Calculated properties

Q: What does HSE06 on r2SCAN+rVV10 geometries give for polar orthorhombic (Pca21) ZrO2 with Sc on 6.25% of the cation sites and compensating vacancies on 1.56% of the O sites ((111) film at -3% biaxial strain, one quasi-random Zr30Sc2O63 cell, uniform polarization reversal through the tetragonal structure) (remark: not checked against measurements; the path passes a structure below both polar states)?
A: The switching barrier is 11.2 meV per formula unit.

Q: What does DFT (LDA) give for Hf/C co-substituted wurtzite Al0.75Sc0.25N (8.33% of cation sites Hf, 8.33% of anion sites C) (zero stress, single Al32Sc12Hf4C4N44 SQS, lowest-energy unconstrained switching path found, 48 f.u. reversed) (remark: not checked against measurements)?
A: The switching barrier is 53.9 meV per formula unit.

Task: estimate the DFT (PBEsol) result for GaN (wurtzite), Gd content 16.7% of cation sites ((0001)-oriented film at -1% biaxial strain, single Ga40Gd8N48 special quasirandom structure, lowest unconstrained polarization-switching path found for 48 formula units) (remark: not checked against measurements).
Answer: switching barrier 92.0 meV per formula unit

Task: estimate the HSE06 on r2SCAN+rVV10 geometries result for polar orthorhombic (Pca21) ZrO2 with Lu on 12.5% of the cation sites and Ta on 12.5% of the cation sites (stress-free, one quasi-random Zr24Lu4Ta4O64 cell, uniform polarization reversal through the tetragonal structure) (remark: not checked against measurements).
Answer: switching barrier 36.8 meV per formula unit

Task: estimate the HSE06 on r2SCAN+rVV10 geometries result for AlN (wurtzite), Sc content 29.2% of cation sites (zero stress, single Al34Sc14N48 SQS, homogeneous polarization switching via the nonpolar h-BN-like phase) (remark: not checked against measurements).
Answer: switching barrier 100.2 meV per formula unit

Q: What does DFT (r2SCAN) give for Zn/Ti co-substituted wurtzite AlN with cation-site fractions of 16.7% Zn and 16.7% Ti (zero stress, single Al32Zn8Ti8N48 SQS, homogeneous polarization switching via the nonpolar h-BN-like phase) (remark: not checked against measurements)?
A: The switching barrier is 164.4 meV per formula unit, the energy of the reversed state relative to the start, with the dopants left in place is -2.2 meV per formula unit and the spontaneous polarization (half the charge switched along c) is 128.6 μC/cm².

Task: estimate the DFT (LDA) result for erbium-doped HfO2 in the polar Pca2_1 phase, Er on 6.25% of cation sites with compensating V_O on 1.56% of O sites (unstressed, one Hf30Er2O63 SQS, uniform polarization inversion, SA-type oxygen displacement across the cation planes, Pbcm structure on the path) (remark: not checked against measurements).
Answer: switching barrier 163.0 meV per formula unit, energy of the reversed state relative to the start, with the dopants left in place 2.6 meV per formula unit and spontaneous polarization (half the charge switched along c) 66.9 μC/cm²

Task: estimate the DFT (r2SCAN) result for polar o-HfO2 co-doped on the cation sublattice with In (3.12%) and Ta (3.12%) (zero stress, single Hf30InTaO64 SQS, lowest-energy unconstrained switching path found, 32 f.u. reversed) (remark: not checked against measurements).
Answer: switching barrier 63.5 meV per formula unit

Q: What does DFT (PBEsol) give for bismuth-doped Hf0.5Zr0.5O2 in the polar Pca2_1 phase, Bi on 12.5% of cation sites with compensating V_O on 3.12% of O sites (zero stress, single Hf14Zr14Bi4O62 SQS, lowest-energy unconstrained switching path found, 32 f.u. reversed) (remark: not checked against measurements)?
A: The switching barrier is 22.0 meV per formula unit.

Q: What does DFT (LDA) give for nickel-doped HfO2 in the polar Pca2_1 phase, Ni on 3.12% of cation sites with compensating V_O on 1.56% of O sites (σ = 0, one Hf31NiO63 SQS supercell, coherent polarization reversal with polar/spacer layer exchange) (remark: not checked against measurements; another path to the same state is lower)?
A: The switching barrier is 139.3 meV per formula unit.

Q: What does DFT (LDA) give for GaN (wurtzite), Sc content 33.3% of cation sites ((0001) epitaxial film, biaxial strain of -1%, alloy modelled by one Ga32Sc16N48 SQS, spatially uniform P reversal passing through hexagonal BN-like layers) (remark: not checked against measurements)?
A: The switching barrier is 372.1 meV per formula unit and the energy of the reversed state relative to the start, with the dopants left in place is 0.6 meV per formula unit.

Q: What does HSE06 on r2SCAN+rVV10 geometries give for polar orthorhombic (Pca21) Hf0.5Zr0.5O2 with La on 6.25% of the cation sites, Si on 3.12% of the cation sites and compensating vacancies on 1.56% of the O sites (stress-free, one quasi-random Zr15Hf14La2SiO63 cell, uniform polarization reversal through the tetragonal structure) (remark: not checked against measurements; includes an atom's hop to another site)?
A: The switching barrier is 33.3 meV per formula unit.